## In-Zn-O in the amorphous phase (In:Zn at. ratio 1:5), Zn atom (bonded to 4 O; 3.77 Å from the defect) at an O vacancy holding two H (charge 0; as two H on metals; the missing O was bonded to 2 In and 2 Zn; nearest metals Zn at 2.1 Å, Zn at 2.1 Å, In at 2.2 Å, In at 2.8 Å and Zn at 3.2 Å)
LAK on r²SCAN geometries results
remark: such values missed their lab check; a learned potential made the glass
quadrupole coupling C_Q of ⁶⁷Zn: -11.6 MHz

## dissociation of adsorbed Ir(CH2CHCH2)(CO)3 to adsorbed Ir(CH2CHCH2)(CO)2 and CO on the Ir(111) surface with CH2CHCH2 preadsorbed at a coverage of 3.1 nm⁻², cell cross-section 1.61 nm^2
optB88-vdW//rev-vdW-DF2 results
remark: the same calculation in rev-vdW-DF2 missed its lab check on clean surfaces' barriers; a bond is so stretched that an adsorbate may be little more than its pieces; a ligand is bound by another atom than usual
activation barrier from the adsorbed reactant: 0.15 eV

## a-In–Ga–Zn–O with cation ratio In:Ga:Zn = 4:2:3, O atom (neighbours Ga at 1.93 Å (which has 3 O), Zn at 2.06 Å (5 O), In at 2.11 Å (6 O), In at 2.30 Å (6 O); 3.07 Å from the defect) at an O vacancy (charge 0; the missing O was bonded to 1 In, 1 Ga and 1 Zn; nearest metals Ga at 1.7 Å, Zn at 1.9 Å, In at 2.4 Å, Zn at 3.0 Å and Zn at 3.5 Å)
LAK with a full core hole on r²SCAN geometries results
remark: such values missed their lab check; a learned potential made the glass
shift of the onset of the O K-edge absorption (relative to the same atom without the defect): -0.29 eV
shift of the centroid of the O K-edge absorption (relative to the same atom without the defect): 0.07 eV

## short-circuited metal/ferroelectric/metal stack of wurtzite Al0.67Sc0.33N (0001) on Mo(110), topped by Al(111), 8 cation planes thick, ordered alloy with zigzag chains of the rarer cation, bcc Mo and fcc Al strained to fit the film, abrupt single-domain model
TASK on r²SCAN+rVV10 geometries results
remark: not checked against measurements; an electrode reconstructed; such voltages were far off in lab checks, mostly with the wrong sign
built-in voltage (top electron barrier minus bottom, at zero displacement field): -0.17 V

## the aqueous cleavage of the Ti-O bond of Ti(OH)3-OTi(OH)3 (a cluster model of TiO2) by HF, 4 further explicit waters, etchant at 1 mol/L, a path on which the metal first binds the new group
ωB97M-V/SMD//B3LYP-D4 results
remark: this method missed its lab check; the metal has fewer neighbors than in many solids, so may react far more easily than its film; the metal may hold too few waters; ωB97M-V's barriers on metals are below measured ones; forms with a further bridge, which can be much lower, were left out
Gibbs energy barrier at 25 °C (largest rise from the reactants or any minimum reached first): 41.9 kJ/mol
log10 of the Eyring rate per bond in s⁻¹ (25 °C, 1 mol/L of etchant): 5.4

## the reaction Ru(tmm)(CO)3* + O* → Ru(CO)3* + CH2C(CH2)CH2O* on Ru(10-15) precovered with 8.9 O per nm², 1.69 nm² cell, tmm: trimethylenemethane
harmonic transition-state theory on rev-vdW-DF2 results
remark: this method missed its lab check on clean surfaces' barriers; the layer rearranges into a higher form than its reference, and a lower one may exist; an adsorbed state may be short-lived; the layer rearranges into a lower form than its reference; the layer has a lower arrangement that the search missed; the barrier may be far too high, as the path may not begin at the reactant's lowest pose; the search may have missed a lower arrangement of the layer; the barrier may be too low, as DFT didn't follow the whole path; DFT didn't follow the whole path; may be too fast, as any rise to the separated fragments isn't counted
log10 of the forward rate constant in s⁻¹ (200 °C, per site at unit coverages): -9.2
log10 of the forward rate constant in s⁻¹ (300 °C, per site at unit coverages): -5.2
log10 of the forward rate constant in s⁻¹ (400 °C, per site at unit coverages): -2.4

## amorphous In-Ga-Zn oxide (In:Ga:Zn = 4:1:1), O atom (bonded to 3 In and 1 Ga; 3.29 Å from the defect) at an O vacancy holding one H (charge +1; as H on metal; the missing O was bonded to 3 In and 1 Zn; nearest metals In at 2.2 Å, In at 2.3 Å, Zn at 2.5 Å, In at 2.6 Å and Ga at 3.3 Å)
LAK on r²SCAN geometries results
remark: such values missed their lab check; a learned potential made the glass; the sign means little, as η is near 1
quadrupole coupling C_Q of ¹⁷O: -1.95 MHz

## hydroxylated m-HfO2(-111) with terminal and bridging OH coverages of 2.3 and 2.3 nm⁻², F atom (bonded to C; one of 5 alike) of intact adsorbed hexafluoroacetylacetone (enol), adsorbed at a surface density of 0.76 × 10¹⁴ per cm²
r²SCAN ΔSCF on r²SCAN+rVV10 geometries results
remark: not checked against measurements; at best metastable, as a reacted form is lower; a bond of the surface opens
core-level F 1s binding-energy shift (relative to F bonded to C in gaseous Hhfac, a mean over 5 such atoms): -0.96 eV
initial-state part of the F 1s shift (relative to F bonded to C in gaseous Hhfac, a mean over 5 such atoms): 0.08 eV
final-state (screening) part of the F 1s shift (relative to F bonded to C in gaseous Hhfac, a mean over 5 such atoms): -1.04 eV

## pristine RuAl(110), ordered monolayer of the thiol C12H26S (R-SH → RS* + ½ H2, R = dodecyl), 2-molecule cell, 3.19 molecules/nm²
BEEF-vdW on rev-vdW-DF2 geometries results
remark: not checked against measurements; r2SCAN+rVV10's magnetism here may be an artefact
reaction energy per molecule (from the uncoated surface and the gas, negative if favourable): -2.43 eV
work function of the uncoated surface: 4.91 eV

## Au in Fm-3m, brittle cleavage parallel to the (110) crystallographic plane
DFT-r2SCAN results
remark: this method missed its lab check; leaves out plastic flow and lattice trapping
Griffith mode-I fracture toughness (lowest over the crack front's directions): 0.334 MPa m^0.5
Griffith mode-I fracture toughness (highest over the crack front's directions): 0.362 MPa m^0.5

## ZnTe in F-43m, H on Te's site, charge +1, H relaxed off the site, like an interstitial beside a vacancy
HSE06 (partly with r²SCAN force constants) + T-matrix results
remark: not checked against measurements; the defect's scattering is probably a little low; a charged defect's resonance can depend on the cell's size
lowest resonant phonon-scattering frequency (sharp or broad, from the scattering phase shifts): 2.5 THz

## amorphous In-Zn oxide (In:Zn = 1:1), O atom (bonded to 4 Zn; 3.40 Å from the defect) at an O vacancy with one H 2.3 Å away (charge -1; as H on metal; the missing O was bonded to 1 In and 3 Zn; the metals nearest to the vacant site are In at 1.9 Å, Zn at 2.0 Å, Zn at 2.2 Å, Zn at 2.2 Å and In at 3.0 Å)
LAK on r²SCAN geometries results
remark: such values missed their lab check; a learned potential made the glass; it may ionize in a larger cell; metals trap two of the electrons, and in HSE06 such forms are almost never as stable as charge +1
quadrupole coupling C_Q of ¹⁷O: 2.75 MHz

## Ge dangling-bond center with three Ge-O back bonds near the interface of nitrided GeO2 on (001)-oriented Ge, 5.1 Å into the amorphous GeO2 from interface 1, total charge 0, reaction: Ge• + HF → Ge-F + H
RPBE results
remark: one path at one site in one model; the released atom ends up bonded, not free; not checked against measurements
forward barrier: 1.69 eV
reverse barrier: 1.57 eV
reaction energy (final less initial state): 0.12 eV

## near-interface V_O, SiO2 on Si-strained Si0.5Ge0.5(001), 0.9 Å into the Si0.5Ge0.5 from interface 1, total charge 0, reaction: Si-Si + HCl → Si-Cl + H-Si
RPBE results
remark: one path at one site in one model; not checked against measurements
forward barrier: 0.60 eV
reverse barrier: 1.63 eV
reaction energy (final less initial state): -1.04 eV

## 3C-SiC, P_Si-V_Si complex, 3C polytype, charge 0, spin 3/2, about Cs symmetry, nucleus: Si with 4 C at 1.83 to 1.92 Å, 4.91 Å from the atom with the most spin, mean of 2 alike
DD-PBE0 on HSE06 geometries results
remark: the isotropic part lacks core polarization
isotropic ²⁹Si hyperfine coupling a: 9.12 MHz
axial ²⁹Si hyperfine coupling b (A∥ = a + 2b): -0.20 MHz

## non-crystalline Al2O3 with F, in reconstructed form, recoil ejection of O from the surface, O bonded to 2 Al atoms of the slab and 2.28 Å lower than the highest atom, initial velocity along the outward normal, 1.11 nm² supercell, T = 0 K
DFT-r2SCAN results
remark: not checked against measurements; a learned potential made the glass
frozen-atom removal energy (to take neutral O far away with every atom frozen): 9.20 eV